We ran DFT-PBEsol on monoclinic Rb₂PuO₂Cl₄ (C2/m) ((001) in-plane biaxial strain of +2.4%) and found that its maximum first-shell Pu–neighbour separation r_max is 1.747 Å and its strain perpendicular to the (001) plane is -1.688 %.

We ran DFT-PBEsol on orthorhombic PuIn₂ (Cmmm) (remark: not the ground state) and found that its maximum first-shell Pu–neighbour separation r_max is 3.332 Å.

When PuGe (Pnma) (+1% biaxial strain in the (100) plane) is calculated with DFT-PBEsol, the maximum first-shell Pu–neighbour separation r_max is 3.413 Å and the strain perpendicular to the (100) plane is -1.006 %.